Computed values

Compound & Space group & Case & Theory & Remark & Result \\
\hline
HgSn2Zn3O6 & P4mm & - & TASK & - & D(E) averaged from about 0.4 eV below to about 0.4 eV above E_F 0.162 states/eV per atom \\
MgRuAgIn & P-42m & - & PBEsol & - & D(E) averaged from about 0.4 eV below to about 0.4 eV above E_F 0.442 states/eV per atom \\
Cu₃Ni₆Ru₄Co₂ & C2/m & -1.5% uniaxial strain along [010] & HSE06 & doubtful: the cells may be in different spin or electronic states, so their differences needn't come from the stated change & D(E) averaged from about 0.4 eV below to about 0.4 eV above E_F 0.404 states/eV per atom; spin polarization around the Fermi energy 0.55 %; max. atomic spin moment m_s 2.238 μ_B; elastic strain energy -0.858 meV atom⁻¹; axial stress under uniaxial loading (tensile positive) -5.406 GPa \\
NiMg₂S₄ & Imma & - & PBEsol & - & D(E) averaged from about 0.4 eV below to about 0.4 eV above E_F 0.475 states/eV per atom \\
Co₂MgAsP & Fmm2 & I4mm order & LDA & - & D(E) averaged from about 0.4 eV below to about 0.4 eV above E_F 0.627 states/eV per atom \\
CoPd2NiSi4 & Pm & -1% biaxial strain in the (001) plane & r2SCAN & - & D(E) averaged from about 0.4 eV below to about 0.4 eV above E_F 0.265 states/eV per atom; elastic strain energy 2.869 meV atom⁻¹; mean in-plane stress σ_∥ (positive = tensile) -3.482 GPa \\
RuTiBaO₆ & P3̄1m & at 4.5 GPa & r2SCAN & - & D(E) averaged from about 0.4 eV below to about 0.4 eV above E_F 0.694 states/eV per atom \\
Co₂GdGe₂ & I4/mmm & - & PBEsol+SOC & - & D(E) averaged from about 0.4 eV below to about 0.4 eV above E_F 0.751 states/eV per atom; max. atomic spin moment m_s 6.772 μ_B; largest magnitude of the atomic orbital moment μ_L 0.049 μ_B \\